DFT results

Task: estimate the r²SCAN result for CrMn2Fe6 [C2/m, monoclinic].
Answer: ħω_p 3.84 eV, rms electron group velocity at EF 3.69 ×10⁵ m/s, ρ0λ product 14.4 ×10⁻¹⁶ Ω m², smallest principal plasma frequency 3.38 eV, maximum Drude plasma frequency 4.05 eV and ρ0λ along the best axis 11.9 ×10⁻¹⁶ Ω m²

Q: What does r²SCAN give for AgBi2IrO6 [R3]?
A: The ħω_p is 0.59 eV, the rms electron group velocity at EF is 1.53 ×10⁵ m/s, the ρ0λ product is 229 ×10⁻¹⁶ Ω m², the smallest principal plasma frequency is 0.41 eV, the maximum Drude plasma frequency is 0.66 eV and the ρ0λ along the best axis is 186 ×10⁻¹⁶ Ω m².